DFT results

HSE06-D3(BJ)//r2SCAN+rVV10 predicts that the reaction GaCl3(g) + H* → GaCl2* + HCl(g) (exchange with a surface group; the two bonds swap partners) at a surface Si atom on H-terminated Si(110) (1.25 nm² cell) (remark: not checked against measurements) has an adsorption energy before reaction (negative if bound) of -0.71 eV.